Calculated properties

Task: estimate the HSE06 result for K2VF5 (P4/mmm).
Answer: birefringence at 193 nm on HSE06's bands 0.170 and refractive index at 193 nm on HSE06's bands 1.50

Task: estimate the HSE06 result for Ga3AlSe4 (P63mc).
Answer: birefringence at 193 nm on HSE06's bands 0.154 and refractive index at 193 nm on HSE06's bands 2.24